Relaxed structures from a DFT study of these cases:
- an O vacancy with added 2 F near the interface of amorphous HfO2 on amorphous InGaZnO4
- an O vacancy near the interface of amorphous HfO2 on amorphous InGaZnO4

They can include metastable forms and reference structures, such as a clean host or a free molecule. Learned potentials proposed many of the starting structures, and made any amorphous part.

A periodic cell (F2Ga20Hf40In20O159Zn20, charge +2), relaxed in r2SCAN:
261
Lattice="11 0 0 0 11 0 0 0 26.3517" pbc="T T T"
O 7.857 1.047 0.06
O 5.944 8.466 0.096
In 1.615 9.339 0.262
O 5.113 0.157 0.528
O 4.234 5.82 0.467
O 3.34 8.324 0.739
Ga 0.797 4.332 0.767
O 10.277 5.564 0.832
In 9.495 2.139 0.951
Zn 5.2 2.105 1.057
O 0.122 7.972 1.117
Zn 6.928 7.489 1.525
O 7.568 9.781 1.521
O 7.116 5.418 1.64
In 4.813 9.591 1.867
In 9.637 9.582 1.887
O 0.691 10.316 1.878
In 1.849 1.055 1.986
O 0.689 2.841 2.02
O 1.762 5.383 2.014
Zn 7.222 0.601 2.078
O 3.616 2.173 2.241
Ga 8.919 5.511 2.233
In 3.567 6.629 2.336
O 8.732 7.46 2.266
O 6.607 2.422 2.394
Ga 0.586 6.802 2.474
O 9.226 0.82 2.651
O 9.175 3.664 2.659
O 5.34 7.754 2.774
Zn 2.896 3.783 2.937
Zn 6.165 4.226 2.894
O 3.17 10.455 2.877
O 1.911 7.842 3.159
O 5.82 10.866 3.417
O 4.471 4.875 3.457
O 10.396 5.946 3.621
Ga 1.569 9.63 3.607
Zn 4.216 0.955 3.746
In 0.059 3.882 3.818
Zn 8.104 2.462 3.887
O 10.302 9.3 3.937
O 1.199 0.632 4.118
O 7.647 5.987 4.494
In 9.102 7.609 4.516
In 10.17 0.392 4.616
O 1.951 4.041 4.616
In 5.789 7.209 4.748
O 3.659 6.828 4.901
Ga 6.824 10.393 4.856
O 6.732 3.29 5.046
O 7.289 8.668 4.988
O 8.149 0.703 5.227
O 10.176 2.646 5.204
O 3.721 1.768 5.411
O 2.044 9.436 5.454
In 3.648 4.81 5.557
Ga 7.257 4.829 5.881
In 2.02 0.634 6.105
Zn 5.411 2.173 6.099
Ga 2.991 8.005 6.109
O 5.968 0.097 6.343
O 5.634 5.633 6.3
O 9.923 7.525 6.46
O 10.958 10.755 6.499
O 4.757 8.463 6.684
Zn 0.392 8.804 6.763
Ga 10.648 3.063 6.943
Ga 7.744 0.981 7.091
O 0.085 4.772 7.433
O 8.353 4.897 7.365
O 1.836 7.422 7.396
Ga 4.879 10.125 7.47
O 1.012 1.932 7.613
O 3.301 4.49 7.577
Ga 9.774 6.107 7.571
O 6.479 2.252 7.71
Zn 5.57 6.98 7.717
O 3.155 10.73 7.698
O 9.209 2.165 7.759
Zn 1.759 5.602 8.088
O 8.477 10.602 8.07
In 10.42 0.403 8.441
O 7.243 7.259 8.642
O 0.614 9.539 8.822
In 7.844 3.461 8.903
O 5.769 10.377 9.04
Zn 2.059 2.264 9.16
Ga 4.241 4.505 9.248
In 7.606 9.172 9.239
Ga 2.395 9.98 9.234
O 4.571 6.406 9.255
O 10.297 6.682 9.312
Zn 5.561 1.389 9.422
O 3.972 2.653 9.522
O 3.68 8.869 9.916
O 6.156 4.441 10.003
O 2.445 5.39 10.105
Ga 10.937 8.332 10.058
O 2.212 0.443 10.287
O 7.265 1.91 10.251
O 10.168 0.936 10.414
In 6.41 6.558 10.505
Ga 3.205 7.129 10.503
O 9.073 3.953 10.564
O 9.318 9.054 10.601
Ga 9.701 5.668 10.747
O 1.389 2.743 10.947
Ga 4.966 9.845 10.995
O 1.441 7.892 11.054
O 6.53 8.744 11.07
In 8.388 0.587 11.338
O 5.141 0.663 11.275
In 3.46 1.802 11.549
Zn 0.715 0.563 11.551
Ga 1.782 4.395 11.624
O 8.259 6.426 11.583
Zn 6.877 3.278 11.661
O 0.05 5.184 11.897
O 4.621 6.724 11.861
O 3.591 3.883 12.085
In 9.979 3.186 12.387
In 8.67 8.424 12.551
O 0.345 9.919 12.571
O 4.248 9.392 12.657
Ga 4.565 5.18 12.815
O 8.079 2.136 12.853
Ga 1.137 8.303 12.937
O 6.309 4.496 13.09
O 8.199 10.473 13.052
O 10.892 1.523 13.185
O 2.762 0.997 13.332
Zn 5.566 8.178 13.252
O 2.072 6.653 13.421
O 10.469 7.455 13.36
O 1.293 3.917 13.546
Zn 7.876 5.775 13.618
O 7.257 7.574 13.785
O 9.434 4.571 13.978
Zn 10.415 10.701 13.999
Hf 0.274 5.687 14.102
Zn 3.415 10.288 14.099
Hf 1.525 2.115 14.42
Hf 7.617 0.93 14.581
O 4.338 5.396 14.667
O 1.976 8.835 14.702
O 5.79 2.137 14.775
O 4.742 8.187 15.103
Hf 5.791 4.106 15.214
Hf 3.083 7.026 15.187
O 0.828 0.331 15.54
O 9.16 10.883 15.462
O 8.512 2.348 15.739
O 6.27 10.855 15.73
O 0.13 2.866 15.79
O 7.338 5.236 15.755
O 1.702 5.581 15.81
O 2.965 2.535 15.856
O 10.248 6.008 15.907
O 3.612 10.687 16.043
Hf 9.334 4.216 16.186
Hf 4.747 1.314 16.383
Hf 5.791 9.023 16.566
Hf 1.473 9.71 16.611
Hf 10.184 1.22 16.656
O 7.584 8.145 16.68
O 5.3 3.533 17.011
O 10.94 8.309 16.975
O 2.539 7.798 17.052
Hf 1.876 3.408 17.398
Hf 0.663 6.414 17.423
Hf 7.05 6.272 17.64
O 5.226 7.181 17.567
O 10.931 4.243 17.664
O 8.426 4.668 17.944
Hf 9.147 8.911 17.874
O 10.487 10.601 17.87
O 5.804 1.262 18.134
O 1.005 1.775 18.169
O 9.335 1.98 18.343
O 2.359 10.178 18.323
O 2.161 5.184 18.444
O 5.183 9.509 18.481
O 7.955 10.39 18.507
O 3.392 2.454 18.558
O 8.222 7.298 18.914
Hf 3.553 8.172 18.892
Hf 5.419 3.099 19.032
F 5.954 5.15 18.992
O 10.653 6.061 19.236
Hf 2.325 0.866 19.434
Hf 9.799 3.839 19.362
O 1.515 7.736 19.414
Hf 9.606 0.425 19.675
Hf 6.258 10.834 19.671
O 9.974 8.942 19.853
O 7.079 3.041 20.13
O 4.27 0.425 20.173
O 3.771 6.66 20.225
Hf 1.502 5.801 20.303
O 0.594 0.156 20.513
O 5.136 1.516 20.617
O 0.587 3.981 20.572
Hf 9.319 6.968 20.607
O 3.045 9.395 20.574
O 8.847 4.992 20.73
O 9.842 2.167 20.765
F 4.353 3.93 20.763
O 7.994 0.129 20.891
Hf 0.88 9.068 20.906
O 2.425 2.004 21.296
O 5.936 9.687 21.426
O 0.138 7.131 21.621
Hf 0.516 2.264 21.855
Hf 7.54 3.841 21.89
O 8.014 7.753 21.922
O 6.289 5.433 22.047
Hf 4.338 5.843 21.984
O 2.247 5.801 22.174
Hf 4.066 9.4 22.342
Hf 7.901 9.748 22.403
Hf 4.139 2.329 22.474
O 10.009 9.614 22.494
O 1.958 8.76 22.644
O 4.07 0.304 22.904
O 6.16 2.627 22.965
O 4.819 7.531 22.986
O 8.786 2.757 23.227
O 8.465 5.306 23.234
O 3.978 4.243 23.264
O 0.657 0.805 23.438
O 0.468 3.382 23.523
Hf 1.315 7.044 23.499
Hf 7.108 6.768 23.584
O 8.462 0.089 24.003
O 7.095 8.809 24.063
Hf 10.384 10.413 24.33
O 3.254 2.095 24.378
Hf 9.721 4.228 24.353
Hf 7.373 1.945 24.54
O 10.799 6.074 24.493
O 6.073 0.358 24.602
O 3.81 9.348 24.588
O 2.79 6.44 24.704
O 5.661 5.895 24.802
O 0.507 8.633 24.901
Hf 4.096 0.277 25.029
Hf 1.185 2.006 25.051
Hf 3.914 4.412 25.295
O 8.166 6.631 25.437
Hf 4.395 7.498 25.433
O 8.194 3.575 25.596
O 5.458 3.211 25.847
Hf 7.243 10.029 25.789
O 10.746 0.758 25.88
Hf 9.968 7.272 25.907
O 9.236 9.293 25.878
O 10.714 3.266 25.96
O 2.19 3.701 26.054
Zn 6.84 4.891 26.144
O 2.318 0.426 26.188

A periodic cell (F2Ga20Hf40In20O159Zn20, charge +2), relaxed in r2SCAN:
261
Lattice="11 0 0 0 11 0 0 0 26.3517" pbc="T T T"
O 7.934 1.033 0.042
O 6.033 8.442 0.027
In 1.7 9.368 0.244
O 4.287 5.78 0.426
O 5.194 0.136 0.505
O 3.405 8.32 0.735
Ga 0.892 4.361 0.756
O 10.342 5.582 0.814
In 9.538 2.17 0.942
Zn 5.246 2.099 1.03
O 0.194 7.997 1.108
Zn 6.992 7.492 1.491
O 7.608 9.777 1.513
O 7.176 5.419 1.64
In 4.86 9.599 1.86
In 9.691 9.608 1.868
O 0.75 10.335 1.859
In 1.903 1.072 1.992
O 0.79 2.88 2.029
O 1.821 5.416 2.008
Zn 7.268 0.603 2.067
O 3.685 2.177 2.24
Ga 8.986 5.519 2.203
O 6.678 2.44 2.348
In 3.626 6.626 2.281
O 8.791 7.468 2.251
Ga 0.642 6.828 2.478
O 9.272 0.832 2.636
O 9.238 3.671 2.644
O 5.394 7.756 2.741
Zn 2.949 3.789 2.927
Zn 6.207 4.229 2.892
O 3.216 10.465 2.874
O 1.969 7.861 3.159
O 5.862 10.883 3.408
O 4.518 4.897 3.452
O 10.444 5.958 3.61
Ga 1.611 9.644 3.601
Zn 4.252 0.955 3.752
In 0.106 3.893 3.819
Zn 8.147 2.478 3.875
O 10.335 9.312 3.923
O 1.225 0.642 4.117
O 7.672 5.998 4.498
In 9.127 7.618 4.495
In 10.192 0.397 4.611
O 1.999 4.05 4.606
In 5.815 7.213 4.728
O 3.695 6.855 4.907
Ga 6.849 10.402 4.857
O 6.755 3.297 5.027
O 7.31 8.675 4.979
O 8.169 0.715 5.223
O 10.188 2.66 5.194
O 3.732 1.757 5.412
O 2.062 9.457 5.457
In 3.672 4.84 5.554
Ga 7.269 4.836 5.875
In 2.023 0.644 6.115
Zn 5.418 2.193 6.082
Ga 3.009 8.025 6.111
O 5.979 0.108 6.337
O 5.648 5.639 6.299
O 9.928 7.535 6.452
O 10.959 10.768 6.503
O 4.762 8.49 6.703
Zn 0.399 8.818 6.757
Ga 10.63 3.07 6.943
Ga 7.733 1.001 7.086
O 0.083 4.782 7.407
O 8.344 4.907 7.374
O 1.838 7.436 7.385
Ga 4.879 10.155 7.475
O 0.991 1.942 7.622
O 3.3 4.501 7.571
Ga 9.771 6.113 7.556
O 6.458 2.271 7.705
Zn 5.556 6.985 7.715
O 3.151 10.752 7.725
O 9.19 2.183 7.766
Zn 1.754 5.614 8.065
O 8.461 10.617 8.062
In 10.399 0.412 8.451
O 7.207 7.271 8.666
O 0.605 9.555 8.82
In 7.799 3.482 8.906
O 5.751 10.413 9.053
Zn 2.008 2.287 9.182
O 4.522 6.443 9.246
In 7.573 9.193 9.226
Ga 4.202 4.534 9.255
O 10.268 6.673 9.303
Ga 2.384 10.005 9.259
Zn 5.495 1.398 9.436
O 3.925 2.676 9.557
O 6.101 4.475 10.024
Ga 10.905 8.331 10.028
O 3.65 8.908 10.003
O 2.417 5.387 10.103
O 2.144 0.466 10.305
O 7.178 1.962 10.258
O 10.088 0.939 10.432
In 6.345 6.6 10.531
Ga 3.163 7.14 10.517
O 9.031 3.955 10.571
O 9.289 9.039 10.574
Ga 9.652 5.678 10.743
O 1.317 2.759 10.965
O 1.392 7.895 11.038
O 6.527 8.777 11.078
Ga 4.949 9.838 11.084
In 8.282 0.635 11.338
O 5.073 0.668 11.318
Zn 0.637 0.554 11.568
In 3.391 1.826 11.566
Ga 1.72 4.416 11.626
O 8.203 6.409 11.591
Zn 6.781 3.342 11.676
O 0.004 5.205 11.896
O 4.565 6.749 11.858
O 3.496 3.898 12.158
In 9.909 3.19 12.387
In 8.576 8.425 12.494
O 0.281 9.913 12.584
Ga 4.478 5.227 12.836
O 4.282 9.401 12.777
O 7.898 2.15 12.886
Ga 1.05 8.276 12.921
O 8.106 10.491 13.023
O 10.742 1.509 13.221
O 6.218 4.528 13.152
O 2.641 1.001 13.323
O 2.019 6.657 13.382
O 10.379 7.452 13.37
Zn 5.537 8.228 13.502
O 1.145 3.864 13.577
Zn 7.852 5.774 13.665
O 7.236 7.577 13.793
Zn 10.198 10.67 13.927
O 9.395 4.516 13.995
Hf 0.218 5.686 14.094
Zn 3.297 10.308 14.097
Hf 1.403 2.079 14.441
Hf 7.395 0.959 14.583
O 4.27 5.497 14.675
O 1.906 8.823 14.693
O 5.621 2.264 15.115
Hf 3.019 7.112 15.22
Hf 5.705 4.236 15.285
O 4.763 8.192 15.363
O 8.902 10.825 15.409
O 0.627 0.277 15.523
O 8.406 2.312 15.724
O 7.391 5.243 15.713
O 1.628 5.653 15.706
O 6.025 10.847 15.652
O 2.835 2.577 15.853
O 10.169 5.912 15.932
O 0.074 2.761 15.967
O 3.283 10.725 16.019
Hf 9.216 4.165 16.221
Hf 4.439 1.223 16.547
Hf 9.96 1.096 16.569
O 7.576 7.908 16.619
Hf 1.368 9.673 16.614
Hf 5.962 9.119 16.746
O 10.879 8.202 16.93
O 2.474 7.762 17.125
O 5.463 4.451 17.243
Hf 0.611 6.309 17.358
Hf 1.675 3.163 17.51
Hf 6.869 6.233 17.684
O 10.671 4.194 17.791
Hf 9.1 8.723 17.836
O 10.379 10.492 17.759
O 8.078 4.315 17.996
O 5.286 7.494 17.963
O 6.049 1.519 18.052
O 7.543 10.009 18.149
O 3.376 1.932 18.188
O 9.245 1.77 18.35
O 2.017 4.982 18.348
O 2.157 10.096 18.373
O 4.929 10.055 18.362
O 0.896 1.735 18.659
Hf 6.287 3.337 18.794
O 8.309 7.108 18.856
Hf 3.604 8.479 19.001
O 10.833 6.28 19.253
Hf 9.658 3.566 19.483
F 6.201 5.371 19.494
Hf 6.398 10.975 19.55
Hf 2.542 0.733 19.607
Hf 9.966 0.312 19.651
O 1.868 7.716 19.79
O 10.009 8.961 19.799
O 7.62 2.941 20.215
F 3.651 5.133 20.228
Hf 1.53 5.647 20.29
O 4.917 2.858 20.361
O 4.942 1.383 20.519
Hf 9.381 6.94 20.616
O 3.199 9.992 20.568
O 8.197 10.982 20.569
O 0.743 0.076 20.66
O 0.48 3.978 20.664
O 8.937 4.995 20.739
O 4.359 7.726 20.746
O 9.977 1.987 20.817
Hf 0.903 9.037 21.016
O 2.499 2.044 21.279
O 6.041 9.943 21.341
O 0.103 7.161 21.741
Hf 0.615 2.236 21.897
Hf 4.424 6.027 21.928
O 8.036 7.801 21.863
Hf 7.611 3.934 22.003
O 6.328 5.47 22.111
O 2.344 5.974 22.123
Hf 4.211 9.331 22.284
Hf 8.002 9.789 22.302
Hf 4.271 2.28 22.411
O 10.11 9.655 22.458
O 2.135 8.739 22.58
O 4.146 0.277 22.887
O 6.277 2.601 22.936
O 4.076 4.258 23.091
O 8.87 2.825 23.241
O 5.021 7.563 23.22
O 8.544 5.362 23.259
O 0.766 0.807 23.466
O 0.548 3.39 23.549
Hf 1.388 7.065 23.513
Hf 7.162 6.837 23.632
O 8.554 0.171 23.907
O 7.269 8.889 24.006
O 3.354 2.144 24.349
Hf 10.434 10.461 24.335
Hf 9.816 4.256 24.386
Hf 7.451 1.946 24.546
O 10.894 6.081 24.525
O 6.15 0.362 24.588
O 3.847 9.347 24.609
O 2.879 6.385 24.657
O 5.773 5.825 24.831
O 0.589 8.671 24.869
Hf 4.163 0.268 24.987
Hf 1.282 2.031 25.071
Hf 3.996 4.37 25.156
O 8.239 6.709 25.448
Hf 4.465 7.458 25.427
O 8.288 3.576 25.627
O 5.542 3.168 25.793
Hf 7.295 10.034 25.775
O 10.81 0.788 25.876
Hf 10.046 7.306 25.903
O 9.316 9.347 25.875
O 10.802 3.282 25.978
O 2.279 3.728 26.028
O 2.4 0.46 26.181
Zn 6.862 4.828 26.177

A periodic cell (F2Ga20Hf40In20O159Zn20, charge +2), relaxed in r2SCAN:
261
Lattice="11 0 0 0 11 0 0 0 26.3517" pbc="T T T"
O 7.836 1.052 0.066
O 5.934 8.461 0.082
In 1.619 9.346 0.243
O 5.12 0.142 0.506
O 4.223 5.809 0.453
O 3.334 8.324 0.726
Ga 0.809 4.337 0.77
O 10.284 5.566 0.846
In 9.471 2.161 0.947
Zn 5.21 2.091 1.048
O 0.139 7.974 1.113
Zn 6.936 7.499 1.514
O 7.556 9.778 1.53
O 7.117 5.422 1.661
In 4.812 9.589 1.857
In 9.639 9.593 1.88
O 0.699 10.318 1.87
In 1.851 1.059 1.978
O 0.707 2.853 2.028
O 1.769 5.387 2.018
Zn 7.226 0.598 2.094
O 3.626 2.173 2.231
Ga 8.922 5.517 2.246
In 3.572 6.627 2.321
O 8.743 7.467 2.259
O 6.614 2.422 2.387
Ga 0.594 6.807 2.475
O 9.23 0.824 2.643
O 9.181 3.668 2.666
O 5.342 7.753 2.764
Zn 2.9 3.779 2.937
Zn 6.167 4.219 2.907
O 3.175 10.459 2.867
O 1.92 7.843 3.162
O 5.819 10.865 3.42
O 4.473 4.877 3.457
O 10.403 5.954 3.626
Ga 1.578 9.633 3.6
Zn 4.217 0.957 3.741
In 0.069 3.889 3.82
Zn 8.113 2.466 3.89
O 10.305 9.308 3.931
O 1.207 0.633 4.114
O 7.661 5.994 4.491
In 9.111 7.618 4.516
In 10.178 0.396 4.613
O 1.961 4.039 4.621
In 5.796 7.211 4.738
O 3.67 6.834 4.904
Ga 6.827 10.397 4.857
O 6.737 3.3 5.039
O 7.294 8.672 4.986
O 8.157 0.706 5.225
O 10.189 2.647 5.205
O 3.731 1.767 5.408
O 2.052 9.441 5.451
In 3.656 4.817 5.555
Ga 7.269 4.837 5.879
In 2.028 0.636 6.101
Zn 5.419 2.178 6.098
Ga 3.001 8.012 6.109
O 5.979 0.103 6.347
O 5.646 5.641 6.297
O 9.933 7.532 6.461
O 10.966 10.758 6.5
O 4.765 8.47 6.687
Zn 0.403 8.809 6.763
Ga 10.663 3.065 6.944
Ga 7.754 0.987 7.091
O 0.098 4.776 7.43
O 8.366 4.904 7.362
O 1.846 7.427 7.397
Ga 4.888 10.132 7.472
O 1.025 1.933 7.62
O 3.314 4.489 7.576
Ga 9.79 6.112 7.57
O 6.491 2.262 7.705
Zn 5.58 6.986 7.714
O 3.163 10.739 7.698
O 9.222 2.169 7.758
Zn 1.772 5.604 8.084
O 8.485 10.611 8.077
In 10.431 0.408 8.443
O 7.253 7.266 8.642
O 0.626 9.546 8.829
In 7.859 3.47 8.9
O 5.776 10.385 9.043
Zn 2.083 2.256 9.162
Ga 4.253 4.506 9.248
In 7.615 9.177 9.242
Ga 2.408 9.985 9.233
O 4.583 6.406 9.252
O 10.317 6.687 9.311
Zn 5.573 1.394 9.421
O 3.989 2.655 9.529
O 3.69 8.869 9.908
O 6.172 4.447 10.003
O 2.456 5.386 10.103
Ga 10.954 8.335 10.065
O 7.275 1.92 10.245
O 2.242 0.441 10.298
O 10.18 0.942 10.418
O 9.104 3.956 10.55
In 6.422 6.561 10.504
Ga 3.214 7.13 10.497
O 9.332 9.057 10.605
Ga 9.724 5.67 10.745
O 1.407 2.732 10.953
Ga 4.969 9.85 10.996
O 1.453 7.88 11.065
O 6.535 8.749 11.07
In 8.391 0.593 11.329
O 5.166 0.667 11.282
Zn 0.732 0.584 11.547
In 3.483 1.796 11.568
Ga 1.799 4.386 11.621
O 8.278 6.427 11.576
Zn 6.879 3.287 11.658
O 0.07 5.18 11.904
O 4.624 6.729 11.856
O 3.61 3.885 12.078
In 9.991 3.188 12.383
In 8.683 8.429 12.555
O 4.236 9.397 12.649
O 0.394 9.933 12.571
O 8.101 2.155 12.835
Ga 4.56 5.194 12.822
Ga 1.153 8.305 12.95
O 8.23 10.485 13.048
O 6.31 4.511 13.087
O 10.932 1.545 13.2
Zn 5.561 8.175 13.235
O 2.816 1.013 13.378
O 10.485 7.456 13.364
O 2.083 6.673 13.469
O 1.334 3.928 13.554
Zn 7.888 5.782 13.602
O 7.258 7.577 13.766
O 9.443 4.575 13.978
Zn 10.461 10.723 13.987
Hf 0.293 5.674 14.105
Zn 3.414 10.274 14.123
Hf 1.561 2.132 14.449
Hf 7.672 0.948 14.577
O 4.325 5.396 14.672
O 5.832 2.166 14.779
O 1.956 8.85 14.754
O 4.723 8.174 15.065
Hf 5.798 4.135 15.207
Hf 3.074 7.026 15.245
O 9.223 10.915 15.445
O 0.874 0.34 15.563
O 8.556 2.372 15.737
O 7.327 5.283 15.744
O 0.177 2.89 15.822
O 6.391 10.907 15.767
O 2.978 2.499 15.922
O 1.711 5.544 15.853
O 10.263 6.002 15.899
O 3.853 10.616 16.045
Hf 9.309 4.246 16.201
Hf 4.812 1.347 16.387
Hf 5.659 9.134 16.536
Hf 1.323 9.66 16.642
Hf 10.221 1.249 16.668
O 7.489 8.216 16.686
O 5.293 3.579 17.011
O 10.845 8.264 17.01
O 2.439 7.784 17.096
Hf 0.637 6.394 17.427
Hf 1.862 3.383 17.463
O 5.123 7.26 17.531
Hf 6.953 6.356 17.61
O 10.88 4.234 17.718
O 10.479 10.582 17.845
O 8.361 4.713 17.933
Hf 9.058 8.925 17.875
O 5.819 1.322 18.154
O 0.998 1.75 18.205
O 2.351 10.195 18.232
O 9.302 1.974 18.335
O 2.112 5.202 18.549
O 5.152 9.59 18.502
O 7.937 10.437 18.525
O 3.376 2.471 18.624
O 8.124 7.338 18.918
Hf 3.501 8.319 18.918
Hf 5.402 3.164 19.037
F 5.872 5.231 18.978
O 10.569 6.129 19.218
Hf 9.657 3.828 19.367
Hf 2.336 0.808 19.494
O 1.544 7.761 19.563
Hf 9.57 0.43 19.672
Hf 6.251 10.884 19.694
O 9.918 8.966 19.862
O 7.102 3.134 20.103
O 4.3 0.515 20.209
Hf 1.302 5.77 20.341
O 4.085 7.182 20.435
O 0.526 0.195 20.524
O 5.162 1.611 20.633
O 0.45 3.97 20.598
Hf 9.236 7.006 20.608
O 2.869 9.723 20.571
F 4.328 4.045 20.737
O 9.753 2.164 20.779
O 8.807 5.034 20.759
O 7.972 0.154 20.911
Hf 0.794 9.106 20.972
O 2.376 2.037 21.306
O 5.913 9.725 21.448
O 0.041 7.108 21.667
Hf 0.45 2.232 21.85
Hf 7.514 3.87 21.919
O 7.967 7.783 21.944
Hf 4.361 5.951 21.992
O 6.283 5.47 22.071
O 2.27 5.869 22.084
Hf 4.025 9.408 22.304
Hf 7.874 9.775 22.422
Hf 4.1 2.37 22.466
O 10.01 9.628 22.494
O 1.973 8.701 22.613
O 4.035 0.308 22.885
O 6.126 2.658 22.966
O 4.852 7.563 23.12
O 8.742 2.768 23.256
O 3.953 4.277 23.25
O 8.442 5.312 23.273
O 0.642 0.797 23.442
O 0.438 3.37 23.516
Hf 1.298 7.019 23.499
Hf 7.098 6.791 23.626
O 8.457 0.105 24.015
O 7.13 8.827 24.093
O 3.25 2.112 24.37
Hf 9.71 4.223 24.37
Hf 10.36 10.423 24.352
O 10.791 6.059 24.515
O 6.064 0.356 24.578
Hf 7.317 1.979 24.568
O 3.766 9.361 24.574
O 2.782 6.418 24.68
O 5.67 5.867 24.825
O 0.5 8.624 24.881
Hf 4.086 0.278 25.005
Hf 1.179 2.013 25.048
Hf 3.927 4.395 25.277
Hf 4.385 7.496 25.414
O 8.158 6.647 25.477
O 8.204 3.577 25.645
O 5.482 3.166 25.809
Hf 7.23 10.045 25.801
O 10.74 0.767 25.886
Hf 9.971 7.274 25.924
O 9.241 9.306 25.907
O 10.72 3.27 25.968
O 2.193 3.704 26.045
O 2.316 0.439 26.177
Zn 6.851 4.907 26.165
